First-principles data

## amorphous In-Ga-Zn-O (In:Ga:Zn = 1:2:1), O atom (bonded to 2 In and 1 Ga; 3.99 Å from the defect) at an O vacancy (charge 0; the missing O was bonded to 1 In and 2 Ga; nearest metals In at 1.6 Å, Ga at 1.7 Å, Ga at 2.9 Å, In at 3.1 Å and Zn at 3.4 Å)
LAK on r2SCAN geometries results
remark: such values missed their lab check; a learned potential made the glass; includes a lasting rearrangement of the glass; the sign means little, as η is near 1
quadrupole coupling C_Q of ¹⁷O: 4.84 MHz

## SiCl2 on Ru(0001) bearing a (2×2) quarter layer of O at hcp sites, associative (non-dissociative) adsorption at 0.99 nm⁻²
r2SCAN+rVV10 results
remark: a bond of the surface opens
shortest bond from adsorbate Cl to surface Ru: 2.55 Å
shortest bond from adsorbate Si to surface Ru: 2.32 Å
shortest bond from adsorbate Si to surface O: 1.65 Å
largest change in Si-Cl bond length on adsorption: 0.135 Å

## Sc-doped wurtzite GaN with Sc on 25% of cation sites, confined to alternate (0001) planes, lowest unconstrained ferroelectric switching pathway identified for 48 f.u., Ga36Sc12N48 supercell, zero external stress
r2SCAN+rVV10 results
volume per cation site (at the transition state): 24.58 Å³
c/a ratio (at the transition state): 1.617
calculated band gap (at the transition state): 2.3 eV

## wurtzite AlN (P63mc), P on Al's site, charge -3, spin 1/2, about C1 symmetry, nucleus: N with 4 Al at 1.85 to 1.94 Å, 3.07 Å from the atom with the most spin
HSE06 results
remark: this charge is never the stable one
principal ¹⁴N hyperfine value (smallest in size): 13.9 MHz
principal ¹⁴N hyperfine value (middle in size): 13.9 MHz
principal ¹⁴N hyperfine value (largest in size): 19.6 MHz
core-polarization part of the isotropic ¹⁴N hyperfine coupling: -1.52 MHz

## dissociative electron capture by gaseous MoO2ClBr to give MoO2Cl⁻ and atomic bromine
r2SCAN-D4//ωB97X-D3(BJ) results
remark: not checked against measurements; a ground state's spin is unsure
thermochemical threshold energy at 0 K: 1.46 eV

## a-Si3N4 slab terminated by NH2 (4.3 nm⁻²) and NH (4.3 nm⁻²), reaction N-H* + Hf(MeCp)2Me2 → N-Hf(MeCp)2Me* + CH4 (Hf(MeCp)2Me2 = dimethylbis(methylcyclopentadienyl)hafnium) at a full inhibitor layer of acetic acid (bound by AcOH + NH2* → C2H3O2* + NH3; 4.3 per nm²), lateral cell area 1.16 nm², under 10 Pa of gas
transition-state theory on r2SCAN+rVV10 results
remark: not checked against measurements; its edge-sharing tetrahedra may be unusually reactive; one patch of a glass that a learned potential made; the slab has a lower form; with estimated vibrations
log10 of the prefactor of the reaction from the adsorbed state in s⁻¹ (250 °C): 11.3
log10 of the rate constant of the reaction from the adsorbed state in s⁻¹ (250 °C): -12.9

## gas-phase ion-pair dissociation e⁻ + TiCl3I → TiCl3⁺ + I⁻ + e⁻
B2GP-PLYP-D3(BJ)//ωB97X-D3(BJ) results
remark: not checked against measurements
thermochemical threshold energy at 0 K: 8.56 eV

## isolated neutral Si–Sb atom pair, lowest state found, E_int/Vnn, with Vnn the nuclear repulsion energy
scalar-relativistic r2SCAN results
remark: not checked against measurements
screening function (1.3 Å apart): 0.00433
screening function (1.4 Å apart): 0.00306
screening function (1.5 Å apart): 0.00206
screening function (1.6 Å apart): 0.00127
screening function (1.8 Å apart): 0.000210
screening function (2 Å apart): -0.000347

## InGaZnO4 (amorphous, quench rate = 3 K/ps), Ga atom (bonded to 4 O; 3.81 Å from the defect) at an O vacancy holding one H (charge -1; as H on metal; the missing O was bonded to 1 Ga and 2 Zn; nearest metals Ga at 1.8 Å, Zn at 2.0 Å, Zn at 2.7 Å, Ga at 3.0 Å and Ga at 3.3 Å)
r2SCAN results
remark: not checked against measurements; a learned potential made the glass; metals trap two of the electrons, and in HSE06 such forms are almost never as stable as charge +1; includes a lasting rearrangement of the glass; without the cell's charged background, about 0.2 eV higher per unit of positive charge; with the core hole its sign may differ
initial-state Ga 1s binding-energy shift (relative to its element's mean in the defect-free film): -0.13 eV
initial-state Ga 1s binding-energy shift (relative to the same atom without the defect): -0.07 eV

## perovskite SrHfO3 with 1 Sr substituting for Hf and 1 O vacancy per 8 formula units, lowest-energy config. found, stress = 0, SG P1, pseudocubic a ≤ b ≤ c
r2SCAN+rVV10 results
remark: this method missed its lab check
soft-mode frequency along a: 66 cm-1
soft-mode frequency along b: 53 cm-1
soft-mode frequency along c: 72 cm-1
soft-mode share of the ionic permittivity along a: 0.12
soft-mode share of the ionic permittivity along b: 0.10
soft-mode share of the ionic permittivity along c: 0.11

## *CH3NC(CH3)NC → *CH2NC(CH3)NC + *H over Ir(111)
r2SCAN+rVV10//rev-vdW-DF2 results
remark: not checked against measurements
reaction energy (each species adsorbed separately): -0.48 eV

## HfZrO4 (Pc), F on O's site next to F on O's site, an ordered alloy, in its lowest form at each charge
HSE06 results
remark: the pair may not be bound; its two charges lie on unlike sites or axes; not checked against measurements
transition level above valence band (+2/-2): 5.09 eV
pressure coefficient of the transition level's height above the valence band (+2/-2): 6 meV/GPa
pressure coefficient of the transition level's depth below the conduction band (+2/-2): 5 meV/GPa

## SiH3CH3(ads) → SiH2CH3(ads) + H(ads) on MoSi2(112) (tetragonal, Si termination, F precoverage 14.5 nm⁻²), A = 1.24 nm²
RPBE//rev-vdW-DF2 results
remark: the surface itself rearranges; the layer has a lower arrangement that the search missed; the layer rearranges into a higher form than its reference, and a lower one may exist; may include a further rebuilding of the surface
reverse activation barrier from the separately adsorbed products: 0.74 eV

## initially bare NiSi(010) surface (Pnma, shortest axis b) at an adsorbed H coverage of 14.2 nm⁻², cell area 1.13 nm²
r2SCAN+rVV10 results
remark: a rebuilt layer, which a real surface needn't reach; the starting surface has a lower form
number of broken back bonds in the cell: 4

## initially bare TiN(100), after replacing 2.8 N per nm² by O, 0.71 nm² cell
r2SCAN+rVV10 results
remark: from a provisional projection
mean O-Ti ICOHP (added O bonded to 5 Ti): -2.35 eV
mean O-Ti bond order ICOBI (added O bonded to 5 Ti): 0.32

## a-SiO2 (4.1 OH/nm²), HfCl4 adsorbed on a full inhibitor layer of pivalic acid (bound by tBuCOOH + OH* → C5H9O2* + H2O; 2.8 per nm²), supercell area of 1.45 nm²
transition-state theory on rev-vdW-DF2//r2SCAN+rVV10 results
remark: not checked against measurements; one patch of a glass that a learned potential made; the slab has a lower form; with estimated vibrations
Arrhenius activation energy of molecular desorption (250 °C): 0.79 eV
log10 of the rate constant of molecular desorption in s⁻¹ (150 °C): 8.5
log10 of the rate constant of molecular desorption in s⁻¹ (250 °C): 10.3
log10 of the rate constant of molecular desorption in s⁻¹ (350 °C): 11.5

## the gas-phase reaction SiBr3N(CH3)2 → SiBr2N(CH3)2 + Br
a collision-limit estimate on ωB97M(2)//PBE0-D3(BJ) with Lindemann falloff results
remark: not checked against measurements
log10 of an upper bound on the rate constant in s⁻¹ (300 °C, in 100 Pa of N2): -17.5

## unsupported 8-cation-layer slab model of the (0001) surface of α-Al2O3 (corundum, R-3c), orientation given for a 4.8 × 4.8 × 13.0 Å bulk cell, each surface with 1 NH in place of 1 O per 20 Å²
r2SCAN on r2SCAN+rVV10 geometries results
remark: not checked against measurements; sensitive to the arrangement of H
magnitude of the difference between its faces' vacuum levels: 0.01 eV

## polar o-HfO2 with 6.25% of the cations replaced by Mg and 3.12% of the O sites left vacant as compensation, (111) film with εxx = εyy = +2% in the film plane, one quasirandom Hf30Mg2O62 supercell, monodomain, index 1 for the long axis, index 3 for the polarization direction relative to fluorite
r2SCAN+rVV10 results
remark: not checked against measurements
elastic constant C44: 72 GPa
elastic constant C55: 64 GPa
elastic constant C66: 94 GPa

## gaseous WPhCl5⁺, doublet, cation of: pentachloro(phenyl)tungsten
ωB97X-D3(BJ) results
zero-point energy: 2.655 eV

## asymmetric 43.2° grain boundary (5 -8 4)/(-10 -2 1) (Σ35) in fcc Rh
r2SCAN results
remark: not checked against measurements
grain boundary energy: 1.72 J/m²

## N-for-O substitution at the (100)-plane 180° ferroelectric domain wall in o-phase (Pca2_1) HfO2, tetragonal mode in phase across the wall, in-register polar layers, -1 charge state, defect position (0.25, 0.75, 0.25) in nonpolar parent cell units, O site of coordination number 3, one defect every 51 Å² of wall
PBEsol on r2SCAN+rVV10 geometries results
remark: not checked against measurements; the fixed cell favours places midway through a step; uncorrected for its images' field, which can attract the wall
binding energy to the wall (positive if they attract): 0.065 eV

## gas-phase reaction SiHCl3 + HCl → SiCl4 + H2
ωB97M-V//ωB97X-D3(BJ) results
remark: this method missed its lab check on activation energies
activation enthalpy at 298 K (from separated reactants, singlet path): 177.0 kJ/mol

## the gas-phase reaction InMe(OH)2 → InMe(OH) + OH
PBE0-D3(BJ) results
remark: not checked against measurements
bond dissociation enthalpy at 298 K: 351.4 kJ/mol
reaction entropy at 298 K and 1 bar: 153 J/(mol K)